* C_i near the a-HfO2/a-InGaZn4O7 interface, in a-InGaZn4O7, 1.7 Å from interface 2, nearest neighbours 3 O (q = +4) and 2 O + 1 Zn (q = +2): TASK (remark: one site in one model; one charge is only metastable; the glass itself may hold the carrier; not converged with the cell's size; the same calculation in HSE06 missed its lab check) transition level above valence band of amorphous InGaZn4O7 (+4/+2) 2.64 eV
* N substituting for O near the a-Al2O3/a-InGaZn4O7 interface, distance from interface 1 into the amorphous InGaZn4O7: 2.2 Å: HISS (remark: one site in one model; a metastable level in HSE06; the glass itself may hold the carrier; includes a wider rearrangement of the stack; the same calculation in HSE06 missed its lab check) transition level above valence band of amorphous InGaZn4O7 (+2/+1) 2.55 eV